DFT results

We ran rev-vdW-DF2 on the elementary step CH3OH* → CH3O* + H* on the Ru(10-15) surface precovered by 1.2 chd nm⁻² (1.69 nm² cell, chd: 1,3-cyclohexadiene) (remark: this method missed its lab check on clean surfaces' barriers; any barrier to entering the layer is left out) and found that its energy of the transition state relative to the gas-phase reactant is -0.26 eV.

When the formation of CH2CH2OH* and H* from CH3CH2OH* on the Ir(111) slab with Cp preadsorbed at a surface density of 1.9 nm⁻² (in-plane cell area 1.61 nm²) is calculated with r2SCAN+rVV10//rev-vdW-DF2 (remark: the same calculation in rev-vdW-DF2 missed its lab check on clean surfaces' barriers; the layer has a lower arrangement that the search missed; any barrier to entering the layer is left out), the energy of the transition state relative to the gas-phase reactant is -0.11 eV.